## ZrSi2 in Cmcm
r2SCAN, harmonic results
lowest optical phonon at Γ (negative if imaginary) by r2SCAN: 155 cm⁻¹
highest phonon at Γ without the LO shift by r2SCAN: 452 cm⁻¹
lowest phonon among the waves that double the cell (negative if imaginary) by r2SCAN: 99 cm⁻¹
most imaginary phonon (negative, or 0 if there is none) by r2SCAN: 0 cm⁻¹
top of the phonon spectrum by r2SCAN: 455 cm⁻¹
mean phonon frequency by r2SCAN: 257 cm⁻¹

## ZnGa4N5 in I-4, No. 82
r2SCAN results
shear modulus: 80 GPa
Young's modulus: 210 GPa